a mean-field microkinetic model on r2SCAN+rVV10//rev-vdW-DF2 (worse than guessing on published processes) gives thermal ALD of Ni2Al3 on Al-terminated Ni2Al3(10-11) from NiCl2, then Al(CH3)3 (doses: 10 Pa for 2 s then 100 Pa for 10 s, with 5 s purges) (remark: this model missed its lab check; growth may be false or begin too cold, as the functionals may put it too far downhill; growth from the precursor alone may be false; saturation is unsure, as dense layers rebuild the surface; the cycles deposit an excess of the co-reactant's metal, off the film's composition, with solid C favoured; the amount may depend on the film's assumed reach; the co-reactant alone keeps depositing its own metal; not yet steady) a net Al gain per ALD cycle at a substrate temperature of 400 °C of 58 atoms/nm² and a net Ni gain per ALD cycle at a substrate temperature of 400 °C of 15 atoms/nm².
a mean-field microkinetic model on RPBE//rev-vdW-DF2 (worse than guessing on published processes) gives thermal ALD of CuAl2 on Al/Cu-terminated θ-CuAl2(101) from Cu(acac)2, then AlI3, then H2 (doses: 10 Pa for 2 s then 100 Pa for 10 s then 100 Pa for 10 s, with 5 s purges, acac: acetylacetonate) (remark: this model missed its lab check; growth from the precursor alone may be false; the precursor already loosens a ligand as it lands; the model has no sink for the precursor's carbon, so any that stays limits growth; saturation is unsure, as dense layers rebuild the surface; etching; that may be false, as this functional puts deposition too far uphill; the amount may depend on the film's assumed reach; etching may be this functional's error) a net Al gain per ALD cycle at a substrate temperature of 400 °C of -10 atoms/nm² and a net Cu gain per ALD cycle at a substrate temperature of 400 °C of -5.0 atoms/nm².
a mean-field microkinetic model on rev-vdW-DF2 (worse than guessing on published processes) predicts that thermal ALD of NiAl on Al/Ni-terminated NiAl(110) from Ni(dmap)2, then Al(CH3)2Cl, then H2 (doses: 10 Pa for 2 s then 100 Pa for 10 s then 100 Pa for 10 s, with 5 s purges, dmap: 1-dimethylamino-2-propoxide) (remark: this model missed its lab check; growth from the precursor alone may be false; the model has no sink for the precursor's carbon, so any that stays limits growth; self-limited growth, off the film's composition, with solid Al2O3 favoured; not yet steady; growth that counts as self-limited may still rise with the dose) has a net Al gain per ALD cycle at a substrate temperature of 300 °C of 1.1 atoms/nm² and a net Ni gain per ALD cycle at a substrate temperature of 300 °C of 0.68 atoms/nm².
a mean-field microkinetic model on r2SCAN+rVV10//rev-vdW-DF2 (worse than guessing on published processes) predicts that thermal ALD of RuAl on Al/Ru-terminated RuAl(110) using RuH2(PF3)4 and then Al(CH3)3 (doses: 10 Pa for 2 s then 100 Pa for 10 s, with 5 s purges) (remark: this model missed its lab check; growth from the precursor alone may be false; the slab's lower magnetic state isn't used; unlimited, CVD-like growth from an endless supply of gas, off the film's composition, with solid AlF3 favoured; the precursor alone deposits more if its residues can form a compound) has a net Al gain per ALD cycle at a substrate temperature of 300 °C of 0.00 atoms/nm² and a net Ru gain per ALD cycle at a substrate temperature of 300 °C of 0.45 atoms/nm².
a mean-field microkinetic model on rev-vdW-DF2 (worse than guessing on published processes) predicts that thermal ALD growth of RhAl (RhF6 → Al(N(CH3)2)3 → H2) on RhAl(110) with mixed Al/Rh termination (doses: 10 Pa for 2 s then 100 Pa for 10 s then 100 Pa for 10 s, with 5 s purges) (remark: this model missed its lab check; saturation is unsure, as dense layers rebuild the surface; by-products leave only because the model's crowding weakens their binding; self-limited growth, off the film's composition, with solid AlF3 favoured) has a net Al gain per ALD cycle at a substrate temperature of 200 °C of 0.00 atoms/nm².